Calculations on Zr$_{2}$CN (P4/mmm) (at the lattice parameters of Ti$_{2}$CN) with PET-OMat-S (machine-learned potential) yield a lowest Γ-point phonon frequency excluding acoustic modes (imaginary reported as negative) of 256.7 cm⁻¹.

With MACE-MPA-0 (machine-learned potential), we obtain for tantalum vanadium nitride (Ta$_{3}$V$_{2}$N$_{5}$) (Amm2) a lowest Γ-point phonon frequency excluding acoustic modes (imaginary reported as negative) of 56.19 cm⁻¹.

With MACE-MPA-0 (machine-learned potential), we obtain for intermetallic RuAl$_{2}$ (I4/mmm) (P = 8 GPa) a lowest Γ-point phonon frequency excluding acoustic modes (imaginary reported as negative) of 254.6 cm⁻¹.

Calculations on ZrSi$_{2}$C$_{3}$ (P6$_{3}$mc) with PBEsol yield a lowest Γ-point phonon frequency excluding acoustic modes (imaginary reported as negative) of -46.76 cm⁻¹.

With PBE, we obtain for SbGaPAs (R3m) a lowest Γ-point phonon frequency excluding acoustic modes (imaginary reported as negative) of -53.74 cm⁻¹.

Calculations on indium gallium sulfide (InGaS$_{2}$) (R3m) with SevenNet-0+D3(BJ) (machine-learned potential) yield a lowest Γ-point phonon frequency excluding acoustic modes (imaginary reported as negative) of 41.04 cm⁻¹.

Calculations on intermetallic Au$_{5}$CuSn$_{6}$ (P-3m1) with SevenNet-0 (machine-learned potential) yield a lowest Γ-point phonon frequency excluding acoustic modes (imaginary reported as negative) of 20.38 cm⁻¹.

With GFN1-xTB (tight binding), we obtain for indium gallium phosphide (InGaP$_{2}$) (P3m1) (under biaxial strain of -4.5% in the (0001) plane, other dimensions fixed) a lowest Γ-point phonon frequency excluding acoustic modes (imaginary reported as negative) of 25.37 cm⁻¹.

Calculations on rock salt lead selenide (Fm-3m) (+1% uniaxial strain parallel to [110]) with rev-vdW-DF2 yield a lowest Γ-point phonon frequency excluding acoustic modes (imaginary reported as negative) of 42.17 cm⁻¹.

With PBE, we obtain for intermetallic NaTl$_{2}$Bi (Fm-3m) (remark: doubtful: differences from other cells or methods may come from unequal k-meshes, smearings or other settings) a lowest Γ-point phonon frequency excluding acoustic modes (imaginary reported as negative) of 59.16 cm⁻¹.

Calculations on Ca$_{3}$AsBi (Pm-3m) with PBEsol yield a lowest Γ-point phonon frequency excluding acoustic modes (imaginary reported as negative) of -31.66 cm⁻¹.

With PBEsol, we obtain for calcium aluminum silicide (CaAl$_{2}$Si$_{2}$) (P-3m1) ((0001)-plane biaxial strain: +2%) a lowest Γ-point phonon frequency excluding acoustic modes (imaginary reported as negative) of 113.4 cm⁻¹.